Simulation summary

crystal & symmetry & system & functional & mean outward NN displacement Δr around the defect [Å] & maximum host-atom displacement [Å] \\
\hline
AlGa3Mg2O8 & C2/m & V_{Ga}^{×} defect (6-fold site), periodic cell with 28 atoms & r²SCAN & 0.191 & 0.279 \\
cotunnite-type CaH2 & Pnma & neutral Ca vacancy, 24-atom cell & r²SCAN & 0.423 & 2.792 \\
Zr6AuAg & I4/mmm & neutral Au vacancy, 32-atom cell & r²SCAN & -0.012 & 0.055 \\
MgLiKO2 & C2/m & V_{O}^{×} defect (5-fold site), periodic cell with 30 atoms & r²SCAN & 0.055 & 0.119 \\
Sc5PS4 & Immm & V_{S}^{×} defect (site 2 of 2), periodic cell with 30 atoms & r²SCAN & 0.034 & 0.063 \\
CdKFCl2 & P21/m & V_{K}^{×} defect, periodic cell with 30 atoms & r²SCAN & 0.238 & 0.496 \\
Zn3GeSb4 & I-42m & neutral Zn vacancy (site 1 of 2), 32-atom cell & r²SCAN & -0.436 & 0.462 \\
MnCuSeTe & Cm & V_{Mn}^{×} defect, periodic cell with 32 atoms & GGA-PBEsol & -0.202 & 0.257 \\
Cu5Pd4 & Immm & V_{Cu}^{×} defect (next to 8 Cu and 4 Pd), periodic cell with 27 atoms & r²SCAN & -0.012 & 0.119 \\
AgRbO2 & Pmmm & V_{O}^{×} defect, periodic cell with 32 atoms & r²SCAN & 0.001 & 0.100 \\
Sn4AuPd2 & R-3m & V_{Sn}^{×} defect (6-fold site), periodic cell with 28 atoms & r²SCAN & 0.077 & 0.143 \\
Mg2ScZn & F-43m & neutral Zn vacancy, 32-atom cell & r²SCAN & -0.026 & 0.032 \\
Ga2In2Se5Te & P1 & V_{Se}^{×} defect (site 1 of 5), periodic cell with 30 atoms & r2SCAN+D3(BJ) & -0.199 & 1.041 \\
In3Sc5N8 & Fmm2 & In_{Sc}^{×} defect (site 2 of 4), periodic cell with 48 atoms & HSE & 0.047 & 0.058 \\
GaAl2B3N6 & P31m & Ga_{Al}^{×} defect, periodic cell with 36 atoms & r²SCAN & 0.043 & 0.058 \\
Cu4BaSe3 & Cmcm & V_{Ba}^{×} defect, periodic cell with 32 atoms & r²SCAN & -0.007 & 0.150 \\
HfTiGe2O8 & Cm & neutral Ge vacancy (site 1 of 2), 36-atom cell & HSE & 0.109 & 0.424 \\
Ga7As5Sb2 & Imm2 & Sb_{As}^{×} defect (site 3 of 3), periodic cell with 28 atoms & r²SCAN & 0.127 & 0.145 \\
GaFeMo & P-62m & V_{Mo}^{×} defect, periodic cell with 27 atoms & GGA-PBEsol & -0.019 & 0.218 \\
titanium monoaluminide & P3m1 & V_{Al}^{×} defect (site 2 of 5), periodic cell with 40 atoms & r²SCAN & -0.009 & 0.065 \\
BiLa4Te7 & P-4m2 & V_{Te}^{×} defect (site 1 of 5), periodic cell with 24 atoms & r²SCAN & -0.009 & 0.046 \\
Cd3Mg3Se4Te2 & P3m1 & Cd_{Te}^{×} defect (next to 4 Cd), periodic cell with 48 atoms & r²SCAN & -0.004 & 0.181 \\
Pb3Zn2S5 & Cm & neutral Pb vacancy (site 3 of 3), 30-atom cell & r²SCAN & 0.180 & 0.228 \\
InTa2Se2S2 & Cm & Se_{In}^{×} defect, periodic cell with 35 atoms & r²SCAN & -0.137 & 0.834 \\
PtY8Se3S4 & R-3m & Se_{S}^{×} defect (site 1 of 2), periodic cell with 64 atoms & r²SCAN & 0.053 & 0.053 \\
Sn7Ge9 & P3m1 & V_{Sn}^{×} defect (site 2 of 7), periodic cell with 48 atoms & r²SCAN & -0.380 & 0.462 \\
PdPtGe4 & R-3m & Pd_{Pt}^{×} defect, periodic cell with 24 atoms & r²SCAN & -0.006 & 0.006 \\
GaNi4La2Si3 & P-4m2 & V_{Ni}^{×} defect (site 3 of 3), periodic cell with 30 atoms & r²SCAN & 0.102 & 0.284 \\
Ga4In4Se5Te3 & Pm & Ga_{In}^{×} defect (site 1 of 4), periodic cell with 32 atoms & r2SCAN+D3(BJ) & -0.148 & 0.163 \\
CaYZn10 & Pmmm & neutral Zn vacancy (site 2 of 5), 24-atom cell & r²SCAN & -0.020 & 0.060 \\
ZnCu3Te4 & P-43m & Cu_{Te}^{×} defect, periodic cell with 32 atoms & r²SCAN & -0.229 & 0.526 \\
WLi2F6 & P-31m & V_{F}^{×} defect, periodic cell with 27 atoms & r²SCAN & 0.124 & 0.520 \\